When the gas-phase dissociative electron attachment e⁻ + GaH(NMe2)2 → GaH(NMe2)⁻ + NMe2 is calculated with PBE0-D3(BJ)//ωB97X-D3(BJ) (remark: not checked against measurements), the thermochemical onset at 0 K is 1.78 eV.
When a Ge dangling bond back-bonded to three Ge atoms near the GeO2/Ge(001) interface (model 2) (0.2 Å into the Ge from interface 2, total charge 0, reaction: Ge• + H2 → Ge-H + H) is calculated with HISS (remark: one path at one site in one model; the released atom ends up bonded, not free; not checked against measurements), the forward activation energy is 1.37 eV, the back-reaction barrier, E_b,rev is 1.38 eV and the ΔE_rxn is -0.01 eV.
When SiH4 adsorbed on bare amorphous InGaZnO4 (coverage 0.86 per nm², intact) is calculated with r2SCAN+rVV10 (remark: one small patch, and a learned potential made the glass; at best metastable, as a reacted form is lower in r2SCAN+rVV10), the substrate deformation energy E_def,sub is 0.07 eV, the deformation energy of the adsorbate is 0.08 eV, the adsorbate-surface interaction energy E_int at the adsorbed geometry is -0.77 eV, the non-local dispersion part of the adsorption energy is -0.17 eV, the ΔE_ZPE on adsorption is 0.06 eV and the highest normal-mode wavenumber of the adsorbate in the harmonic approximation is 2314 cm⁻¹.
When the reaction O-H* + Ru(tmm)(CO)3 → O-Ru(CO)3(tmm·H)* (Ru(tmm)(CO)3 = tricarbonyl(trimethylenemethane)ruthenium) at a full inhibitor layer of acetylacetone (enol) (bound by Hacac + OH* → C5H7O2* + H2O; 2.0 per nm²), less one molecule per cell, on amorphous TiO2 surface bearing 4.1 OH groups per nm² (1.46 nm² cell) is calculated with HSE06-D3(BJ)//r2SCAN+rVV10 (remark: not checked against measurements; one patch of a glass that a learned potential made), the ΔE‡ relative to the separated reactants is 0.25 eV, the activation energy E_a referenced to the adsorbed state is 1.12 eV, the E_TS(inhibited) − E_TS(uninhibited), each at its best site is 0.03 eV and the ΔE_r for forming the adsorbed products from the non-interacting reactants is -0.60 eV.
When splitting of CH3N(CH)CH2CN(CH)CH3* into CH3N(CH)CCH2* + CH3NCH* on the mixed aluminum/cobalt-terminated CoAl(110) surface is calculated with optB88-vdW//rev-vdW-DF2 (remark: the same calculation in rev-vdW-DF2 missed its lab check), the E_a from the adsorbed reactant is 0.48 eV.
When an isolated pair of neutral Li and Ga atoms (lowest electronic state found, the interaction energy over the bare nuclei's repulsion) is calculated with scalar-relativistic r2SCAN (remark: not checked against measurements), the φ(r = 0.3 Å) is 0.173, the φ(r = 0.35 Å) is 0.139, the φ(r = 0.4 Å) is 0.114, the φ(r = 0.45 Å) is 0.0957, the φ(r = 0.5 Å) is 0.0806 and the φ(r = 0.6 Å) is 0.0567.
We ran PBE0-D3(BJ)//ωB97X-D3(BJ) on gas-phase ligand exchange between NbBr5 and BH3 to form NbHBr4 and BH2Br (remark: not checked against measurements) and found that its heat of reaction ΔH at 298 K is 5.3 kJ mol⁻¹.
We ran ωB97M-V without VV10//ωB97X-D3(BJ) on gaseous SiBr4 (name: silicon tetrabromide) and found that its molecular dipole moment is 0.00 D and its average static electronic dipole polarizability is 16.1 Å³.
We ran scalar-relativistic MP2 on a pair of neutral Cd and Ir atoms in vacuum (lowest electronic state found, relative to the separate atoms) (remark: not checked against measurements) and found that its interaction potential at an internuclear distance of 0.9 Å is 452.3 eV and its interaction potential at an internuclear distance of 1 Å is 283.5 eV.
We ran r2SCAN+rVV10 on SiF2 adsorbed on hydroxylated monoclinic HfO2(-111), with 2.3 terminal OH and 2.3 bridging OH per nm² (coverage 0.76 per nm², intact) and found that its shortest Si(adsorbate)-Hf(surface) bond length is 2.82 Å, its shortest F(adsorbate)-Hf(surface) bond length is 2.46 Å, its shortest Si(adsorbate)-O(surface) bond length is 1.76 Å and its largest change in Si–F bond distance upon adsorption is 0.091 Å.
We ran r2SCAN+rVV10//rev-vdW-DF2 on the Langmuir–Hinshelwood step AlCl(a) + H(a) → Al(a) + HCl(a) on the Al-terminated (100) face of RuAl (remark: this method puts whole depositions too far uphill) and found that its surface reaction energy ΔE, each adsorbate in its own cell is 1.65 eV.
When an Al-on-Y substitution in C-type yttrium sesquioxide (charge 0, on the Y site with 6 O at 2.25 to 2.33 Å, atom: Y with 6 O at 2.22 to 2.45 Å, 3.9 Å from the defect) is calculated with PBEsol ΔSCF on r2SCAN geometries (remark: such values missed their lab check, which had only other elements), the Y 3d core-level shift relative to the same site in the perfect crystal is 0.27 eV and the Y 3d core-level shift with respect to the site-averaged pristine bulk value is 0.25 eV.
When the reaction Mo((CH3)3CN)2(N(CH3)2)2* + O* → Mo((CH3)3CN)2(CH3NCH2)(N(CH3)2)* + OH* on Mo(321) is calculated with rev-vdW-DF2 (remark: this method puts whole depositions too far uphill), the surface reaction energy ΔE, each adsorbate in its own cell is -0.74 eV.
We ran r2SCAN+rVV10 on vacancy-compensated Ba-doped ZrO2 (monoclinic, P21/c) with 3.12% Ba on cation sites and 1.56% vacancies on O sites (clamped to the polar phase's (001) plane at +1% biaxial strain, in its own lowest orientation, one quasi-random Zr31BaO63 cell) and found that its mean Born charge of barium is 2.89 e, its mean Born charge of zirconium is 5.28 e and its mean Born charge of oxygen is -2.64 e.
We ran DFT (r2SCAN) on an O atom (bonded to 3 Ga at 1.83 to 1.91 Å) (the higher in coupling of 2 such) in Ga2O3 in the amorphous state (defect-free, quenched sample 2) (remark: such values missed their lab check; a learned potential made the glass) and found that its ¹⁷O quadrupole coupling constant (C_Q) is 6.19 MHz and its electric field gradient asymmetry parameter is 0.25.
When rhodium (111) surface, bare before adsorption, with 12.1 × 10¹⁴ H atoms/cm² adsorbed (0.75 nm² cell) is calculated with r2SCAN+rVV10 (remark: its electronic state is in doubt; r2SCAN+rVV10's magnetism here may be an artefact), the broken back-bond count per simulation cell is 0.0.